Simulation summary

Q: What does r2SCAN meta-GGA give for PdZrLi [P4/nmm]?
A: The resistivity times mean free path along worst axis is 23.1 ×10⁻¹⁶ Ω m².

Task: estimate the r2SCAN+rVV10 shifted to the HSE06 gap result for Tl3Nd2SmSe6 [C2/m].
Answer: refractive index at long wavelengths 2.74, electronic permittivity 7.50, refractive index at 589 nm 3.01, birefringence at long wavelengths 0.044, birefringence at 589 nm 0.057 and onset of direct absorption at 1 per μm 2.64 eV

Q: What does r2SCAN meta-GGA give for CuZrY [C2/m]?
A: The colour CIELAB (L*) is 81, the colour CIELAB (a*) is 1, the colour CIELAB (b*) is 1 and the colour CIELAB (C*) is 2.

Task: estimate the r2SCAN meta-GGA result for SnRh6W [P4/mmm].
Answer: elastic constant (C11) 403 GPa, elastic constant (C12) 190 GPa, elastic constant (C13) 185 GPa, elastic constant (C33) 373 GPa, elastic constant (C44) 144 GPa and elastic constant (C66) 180 GPa